First-principles data

| Compound | Case | Functional | Remark | Result |
|---|---|---|---|---|
| gas-phase dissociative electron attachment e⁻ + HfCl3(NEtMe) → HfCl2(NEtMe)⁻ + Cl | - | r²SCAN-D4//ωB97X-D3(BJ) | not checked against measurements | thermochemical threshold energy at 0 K 4.69 eV |
| gas-phase dissociation AlMe3(C2H4)⁻ → AlMe2(C2H4)⁻ + CH3 | - | ωB97M-V//ωB97X-D3(BJ) | not checked against measurements | dissociation energy at 0 K 2.02 eV |
| 2H-MoS2 (P63/mmc) with Ta on 4.17% of the Mo sites (7.7×10²⁰ cm⁻³) | bulk layered crystal, periodic array of neutral dopants, at the undoped r2SCAN+rVV10 lattice, no spin-orbit coupling | r²SCAN on r²SCAN+rVV10 geometries | the same calculation in HSE06 missed its lab check | optical effective mass along c (undoped host with as many holes in rigid bands) 1.07 m_e; optical effective mass perpendicular to c (undoped host with as many holes in rigid bands) 0.781 m_e |
| amorphous InGaZnO$_{4}$ (a-InGaZnO$_{4}$) | O atom (bonded to 2 In and 1 Zn; 3.11 Å from the defect) at interstitial H (charge +1; as a hydroxyl; nearest metals Zn at 2.4 Å, Zn at 2.5 Å, Zn at 2.5 Å, In at 2.7 Å and Ga at 2.9 Å) | r2SCAN meta-GGA | such values missed their lab check; a learned potential made the glass | quadrupole coupling C_Q of ¹⁷O 5.03 MHz; field-gradient asymmetry η 0.29 |